DFT results

Calculations on orthorhombic BaZnSn2 [Cmcm] with DFT (PBEsol) yield a volume per atom of 28.0 Å³ per atom.

With HSEsol, we obtain for V4MnAl [P4/mmm] a calculated E_gap of 0.00 eV.

With r2SCAN meta-GGA, we obtain for a neutral Sc monovacancy (6-fold site) in rhombohedral CaMgSc4O8 [R3m] (28-atom cell, μ_i = μ_i(pure element)) a defect formation energy of 13.24 eV.

Calculations on the (110) surface of orthorhombic NiGe [Pnma] (5.8 Å film) with DFT (PBEsol) yield an average DOS within approximately ±0.2 eV of the Fermi level of 0.551 states/eV per atom.

Calculations on the (100) surface of TaRhNiZn [I-4m2] (7.7 Å film) with HISS yield an electron work function of 4.64 eV.

With r2SCAN meta-GGA, we obtain for the (110) surface of epsilon-Ti2N [P42/mnm] (6.9 Å film) a nearest-neighbor distance averaged over all atoms of 2.030 Å, a height difference between the highest and lowest nuclei in the film of 6.027 Å and a minimum distance between any two atoms of 1.986 Å.

Calculations on rhombohedral InSbSe2 (10-10) [R-3m] (12.0 Å thick) with DFT (PBEsol) yield a nearest-neighbor distance averaged over all atoms of 2.777 Å, a height difference between the highest and lowest nuclei in the film of 11.30 Å and a minimum distance between any two atoms of 2.602 Å.

Calculations on Cl at the S position (next to 2 S) in monoclinic NaTlS3 [Cm] (1 out of 18) with HSE06 hybrid DFT yield a calculated widest band gap in the vicinity of the Fermi level of 1.305 eV and a calculated E_gap (HOMO-LUMO) of 0.000 eV.

With HSE06 hybrid DFT, we obtain for the (10-10) surface of Mg3Pd2Ag3 [P-62m] (18.8 Å film) an electron work function of 3.96 eV.

With PET-OMat-S (machine-learned potential), we obtain for a neutral Si monovacancy in rhombohedral BaAu3Si [R3] (35-atom cell, μ_i = μ_i(pure element)) a defect formation energy of 1.35 eV.

With mBEEF, we obtain for a 2D slab of monoclinic ScTeSe4 [C2/m] (number of layers: 1) an electron work function of 6.29 eV.

With DFT (PBEsol), we obtain for tetragonal NbRh2Al3 (110) [P4/mmm] (6.2 Å thick) a surface energy γ of 2.14 J m-2.

With r2SCAN+rVV10, we obtain for the (10-11) surface of HfNiSi [R-3m] (7.0 Å film) an electron work function of 4.14 eV.

With r2SCAN meta-GGA, we obtain for Ir2AuZn4 [Cmmm] a unit-cell parameter a of 5.905 Å, a b lattice parameter of 8.573 Å and a lattice parameter c of 4.242 Å.

Calculations on a slab model of the (100) surface of SrPd2Sb2 (about 14 Å thick, with nickel in place of the outermost palladium) with HISS yield an average DOS within approximately ±0.2 eV of the Fermi level of 0.367 states/eV per atom.

Calculations on Rh at the Ru position in rhombohedral NaRuF6 [R-3] (1 out of 4) with r2SCAN meta-GGA (remark: doubtful: it relaxed to a cell whose proportions differ from the given one's by over 8%) yield a calculated widest band gap in the vicinity of the Fermi level of 1.169 eV and a calculated E_gap (HOMO-LUMO) of 0.000 eV.

Calculations on a neutral Zn monovacancy (site 3 of 3) in monoclinic ordered Mg0.375Cd0.25Zn0.375O [Cm] (32-atom cell, μ_i = μ_i(pure element)) with r2SCAN meta-GGA yield a defect formation energy of 6.40 eV.

Calculations on tetragonal Ti2CoAl2 [I4mm] with r2SCAN meta-GGA yield an average DOS within approximately ±0.4 eV of the Fermi level of 0.749 states/eV per atom.

Calculations on hexagonal LaYO3 [P-6m2] with r2SCAN meta-GGA yield a unit-cell parameter a of 6.159 Å and a lattice parameter c of 3.149 Å.

Calculations on Cd substituting for Au in RhNiAuIn [F-43m] (1 in 8) with vdW-DF3-opt1 yield an average DOS within approximately ±0.4 eV of the Fermi level of 0.580 states/eV per atom.

Calculations on B at the O position (site 2 of 2) in orthorhombic KSrNb2O6 [Cmmm] (1 out of 18) with DFT (PBEsol) yield an average DOS within approximately ±0.4 eV of the Fermi level of 0.232 states/eV per atom.

With DFT (PBEsol), we obtain for tetragonal ordered MgS0.5Te0.5 (110) [I-42d] (6.4 Å thick) a surface energy γ of 0.49 J m-2.

Calculations on a neutral Mg-on-Ge antisite defect in monoclinic MgAl2GeN4 [Pm] (32-atom supercell) with r2SCAN meta-GGA yield an average nearest-neighbor outward relaxation at the defect site of 0.158 Å and a largest atomic shift in the host crystal of 0.220 Å.

Calculations on Ni substituting for Pd in BaPdSnSi2 [I4mm] (1 in 5) with DFT (PBEsol) yield an average DOS within approximately ±0.4 eV of the Fermi level of 0.342 states/eV per atom.